DFT results

With DD-PBE0, we obtain for interstitial H in amorphous In-Al-Zn oxide (In:Al:Zn = 3:1:2) (remark: a learned potential made the glass; not checked against measurements) a sample-to-sample spread (1σ) in the +1/-1 transition level, with each charge at its most stable site and only the hydride form at charge -1 of 0.07 eV.